Calculated properties

Task: estimate the DFT (PBEsol) result for ordered Zr0.5Ti0.25Hf0.25O2 in C222 (using the Zr2TiGeO8 cell parameters).
Answer: calculated Eg 3.18 eV

Q: What does HISS give for the Ir-Ru compound Ir3Ru in P4/mmm?
A: The calculated Eg is 0.00 eV.

Task: estimate the M05 result for pseudocubic Si3P4 in P-43m.
Answer: calculated Eg 1.88 eV

Task: estimate the HSE06 hybrid DFT result for ordered Hg0.4Zn0.6S0.8Se0.2 in R3m.
Answer: calculated Eg 1.31 eV

Task: estimate the r2SCAN meta-GGA result for the Sc-Mo compound ScMo5 in C2/m.
Answer: calculated Eg 0.00 eV

Task: estimate the MS1 result for AlNb2C2 in Immm (on the lattice of ZrNb2C2).
Answer: calculated Eg 0.00 eV

Q: What does LC-ωPBE give for ordered Cd0.75Zn0.25S0.75Te0.25 in R3m?
A: The calculated Eg is 6.49 eV.

Task: estimate the evGW0@r²SCAN result for the cadmium magnesium telluride CdMg2Te3 in Cc.
Answer: calculated Eg 3.22 eV